First-principles data

| formula | space group | system | method | result |
|---|---|---|---|---|
| yttrium fluoride | Cmcm | temperature: 300 | DFT-r2SCAN | lattice thermal conductivity along the most conductive direction at 300 K (BTE, r2SCAN) 6.61 W/m-K; lattice thermal conductivity along the least conductive direction at 300 K (r2SCAN) 5.24 W/m-K; κ$_L$,max/κ$_L$,min (r2SCAN, 300 K) 1.3; κ$_L$ (avg., isotopically pure, 300 K, r2SCAN-BTE) 6.11 W/m-K; ⟨Γ/ω⟩ (phonon BTE, r2SCAN, 300 K) 2.6 %; phonon mean free path at 50% cumulative lattice thermal conductivity at 300 K (BTE, r2SCAN) 10.3 nm |
| PdLiCsBr$_6$ | F$\bar{4}$3m | - | r2SCAN+rVV10 | volume 31.7 Å³ per atom |